DFT results

Crystal; System; Functional; Remark; Initial-state energy relative to the isolated neutral passivated site and gas-phase HCl [eV]; TS energy vs. isolated neutral passivated site + HCl(g) [eV]; Final-state energy relative to the isolated neutral passivated site and gas-phase HCl [eV]; Reaction energy ΔEr with non-interacting reactants and non-interacting products [eV]
three-coordinated Si defect (2 × N, 1 × O neighbors) near the interface of Si(001) with Si4O5N2; 4.1 Å into the amorphous Si4O5N2 from interface 1, total charge 0, reaction: Si-H + HCl → Si-Cl + H2; RPBE; "one path at one site in one model; not checked against measurements"; 1.31; 1.92; 1.11; 1.01